DFT results

Crystal & Space group & Case & Method & Remark & Result & measured \\
\hline
tetragonal WSi2 & - & biaxial ε∥ = -2.4%, (001) plane & WC & doubtful: differences from other cells or methods may come from unequal k-meshes, smearings or other settings & wavenumber of the lowest-lying optical phonon at the Brillouin zone centre (negative if imaginary) 288.4 cm-1 & - \\
ZrHf2C2N & P3m1 & - & PET-OMat-S (machine-learned potential) & - & wavenumber of the lowest-lying optical phonon at the Brillouin zone centre (negative if imaginary) 107.3 cm-1 & - \\
NaSn3 & Pm-3m & - & PBEsol & - & wavenumber of the lowest-lying optical phonon at the Brillouin zone centre (negative if imaginary) 57.19 cm-1 & - \\
Si2N2O & Cmc21 & +1% biaxial strain in the (100) plane & PBEsol & - & wavenumber of the lowest-lying optical phonon at the Brillouin zone centre (negative if imaginary) 162.9 cm-1; mean electronic dielectric constant ε∞ 3.385; static refractive index n(0) averaged over directions 1.840 & unstrained Si2N2O (sinoite, Cmc21): refractive index 1.855 (at 589 nm, middle principal value) \\
hexagonal diamond Si & - & biaxial ε∥ = -2.25%, (0001) plane & r2SCAN & - & wavenumber of the lowest-lying optical phonon at the Brillouin zone centre (negative if imaginary) 105.7 cm-1 & - \\
WSiC2 & P63mc & biaxial ε∥ = -1%, (0001) plane & PBE & - & wavenumber of the lowest-lying optical phonon at the Brillouin zone centre (negative if imaginary) 59.62 cm-1 & - \\
LuTaO4 & P-4m2 & - & SevenNet-l3i5 (machine-learned potential) & - & wavenumber of the lowest-lying optical phonon at the Brillouin zone centre (negative if imaginary) -158.3 cm-1 & - \\
1T-SnSe2 & P-3m1 & +3% uniaxial strain along [1-100] & revPBE+D3(BJ) & - & wavenumber of the lowest-lying optical phonon at the Brillouin zone centre (negative if imaginary) 136.6 cm-1 & - \\